Calculated properties

r²SCAN+U gives In2NpI4Br2 in C2/m a computed Eg (direct) of 1.22 eV and a computed band-gap energy (incl. SOC) of 1.17 eV.
r²SCAN gives Y3N2S in P-3m1 a volume-normalized absorption cross section of a small nanosphere in water (400–700 nm) of 12 μm²/μm³ and a volume-normalized absorption cross section of a small nanosphere in water (700–1350 nm) of 26 μm²/μm³.
r²SCAN+rVV10 predicts that Mn2CrTiTe6 in R3 has a magnetic moment of 1.21 μB per atom.
r²SCAN+U predicts that Ba2FeV2O8(OH) in P21/m has a m*h,b of 9.8 m0, a hole effective mass mh* at 7° from [100] of 17 m0 and a mh* (7° from c*) of 38 m0.
r²SCAN predicts that La2Pd6B in R-3m (remark: metallic, and in good metals electrons carry most of the heat) has a K/G of 4.16, a longitudinal elastic wave velocity (vl) of 4.09 km/s, a sound velocity vT (shear mode) of 1.75 km/s, a mean sound velocity vm of 1.97 km/s, a Debye temperature (ΘD) of 226 K and a κ_min of 0.63 W/(m·K).
r²SCAN+rVV10 gives BiCuTe2 in P2/m a VBM-referenced center of mass of the occupied Te 5s partial DOS of -11.27 eV, a per-atom electron population of the occupied Te(5p) states of 4.5 and a VBM-referenced center of mass of the occupied Te 5p partial DOS of -2.85 eV.
r²SCAN gives Ti3Mn2Ir in P4/mmm a volume dependence of the magnetic moment, ∂ln m/∂ln V of 8.73 and a bulk modulus under hydrostatic loading of 171 GPa.
r²SCAN+rVV10 gives Cs3Mg2CdCl9 in P-3m1 a computed Eg (direct) of 4.07 eV.
r²SCAN predicts that Mo2IrB2 in Immm has a size of the B NMR quadrupolar coupling CQ of 0.426 MHz and a highest B NQR frequency of 0.225 MHz.
r²SCAN predicts that ZrNiZn2 in F-43m has an ε1 at 633 nm of -1.1 and an imaginary permittivity ε″ at 633 nm of 16.
r²SCAN predicts that Rb4LaNp3O12 in Im-3m has a conduction-band effective mass of 6.10 m0.
r²SCAN gives Ca8AuGa2 in C2/m a D(EF) of 0.55 per eV per atom.
r²SCAN+rVV10 gives Sb3AsS6 in Pmc21 a K/G of 1.70, a longitudinal elastic wave velocity (vl) of 3.38 km/s, a sound velocity vT (shear mode) of 1.94 km/s, a mean sound velocity vm of 2.16 km/s, a Debye temperature (ΘD) of 223 K and a κ_min of 0.49 W/(m·K).
r²SCAN+rVV10 gives SrIn2SnCl6 in R3 a computed Eg (direct) of 2.97 eV and a computed band-gap energy (incl. SOC) of 2.94 eV.
r²SCAN predicts that Co2Sc3B2N3 in I4/mmm has an ε1 at 633 nm of 6.7 and an imaginary permittivity ε″ at 633 nm of 9.7.
r²SCAN shifted to the HSE06 gap gives ZnGa2TeO6 in C2/c a long-wavelength limit of the optical refractive index n∞ of 2.03, an ε∞ of 4.13, a refractive index n (λ = 589 nm) of 2.09, a long-wavelength birefringence of 0.101, a refractive-index anisotropy at 589 nm of 0.112 and a constringence of 26.